SevenNet-0 (machine-learned potential) predicts that Ag7Ni (space group C2/m) has a lowest Γ-point phonon frequency excluding acoustic modes (imaginary reported as negative) of 44.97 cm^-1.

Stillinger-Weber (force field) gives Cd2Zn4S5Se (space group P3m1) a lowest Γ-point phonon frequency excluding acoustic modes (imaginary reported as negative) of 41.69 cm^-1.

r2SCAN predicts that BaHgSi (space group P6₃/mmc) has a lowest Γ-point phonon frequency excluding acoustic modes (imaginary reported as negative) of 50.86 cm^-1.

HSE06 predicts that Ni4CoAl5 (space group P4/mmm) has a lowest Γ-point phonon frequency excluding acoustic modes (imaginary reported as negative) of 100.7 cm^-1.

MACE-MPA-0 (machine-learned potential) predicts that Cu4ZrSnO6 (space group Cm) has a lowest Γ-point phonon frequency excluding acoustic modes (imaginary reported as negative) of 26.95 cm^-1.

PET-MAD-S 1.6 (machine-learned potential) gives Cs₃In₃Sb₂ (space group R3̄m) a lowest Γ-point phonon frequency excluding acoustic modes (imaginary reported as negative) of 12.76 cm^-1.

PBEsol predicts that KLuTe₄ (space group P4/nbm) has a lowest Γ-point phonon frequency excluding acoustic modes (imaginary reported as negative) of 32.59 cm^-1.

PBEsol predicts that HfMgTi₂P₂ (space group I4mm) has a lowest Γ-point phonon frequency excluding acoustic modes (imaginary reported as negative) of 114.9 cm^-1.

EAM (force field) predicts that Mo₃Cu (space group Pm3̄n) has a lowest Γ-point phonon frequency excluding acoustic modes (imaginary reported as negative) of 141.7 cm^-1.

MACE-MPA-0 (machine-learned potential) gives AgIn₆Sb (space group P4/mmm) (remark: doubtful: it relaxed to a cell whose proportions differ from the given one's by over 8%) a lowest Γ-point phonon frequency excluding acoustic modes (imaginary reported as negative) of -26.61 cm^-1.

MACE-MPA-0 (machine-learned potential) predicts that CoInPd₄ (space group Pm) has a lowest Γ-point phonon frequency excluding acoustic modes (imaginary reported as negative) of 63.73 cm^-1.

PBEsol predicts that Y₂FeNiGe₄ (space group Amm2) has a lowest Γ-point phonon frequency excluding acoustic modes (imaginary reported as negative) of 43.70 cm^-1.

HISS gives Zr₄N₂O₅ (space group I4cm) a lowest Γ-point phonon frequency excluding acoustic modes (imaginary reported as negative) of 142.7 cm^-1.

r2SCAN gives FeNi₆Cu (space group P4/mmm) a lowest Γ-point phonon frequency excluding acoustic modes (imaginary reported as negative) of 156.5 cm^-1.

SevenNet-0 (machine-learned potential) gives Mo₁₂IrPt₃ (space group Fm3̄) a lowest Γ-point phonon frequency excluding acoustic modes (imaginary reported as negative) of 70.60 cm^-1.

PBEsol predicts that Lu₃Ru₂Zn₄ (space group C2/m) has a lowest Γ-point phonon frequency excluding acoustic modes (imaginary reported as negative) of 67.44 cm^-1.